Computed values

Crystal, System, Method, Remark, C_Q (e²qQ/h) of ⁷¹Ga [MHz]
amorphous InGaZnO4 of low density (5.53 g/cm³), "Ga atom (bonded to 4 O at 1.83 to 1.86 Å), defect-free, quenched sample 3", HSE06 on r²SCAN geometries, such values missed their lab check; a learned potential made the glass, 17.0